Calculated properties

MgZnSe2 in I-42d, (110) surface, 8.2 Å film by LDA => E_vac − E_CBM 4.00 eV
CaCuAs (11-20) surface in #187, t_film = 10.2 Å by HSE06 (remark: doubtful) => E_vac − E_CBM 3.55 eV
InGeTe3 in #162, isolated sheet, thickness 1 layer by SG4 => E_vac − E_CBM 4.19 eV
PbHfO3 in C2/m, (110) surface, 3.7 Å film by r2SCAN+rVV10 => E_vac − E_CBM 1.86 eV